First-principles data

elementary step CH$_{2}$CH* + O* → CH$_{2}$C* + OH* on Ru(10$\bar{1}$1) | optB88-vdW//rev-vdW-DF2 (remark: not checked against measurements) | ΔE$_{rxn}$ (species adsorbed separately): -0.01 eV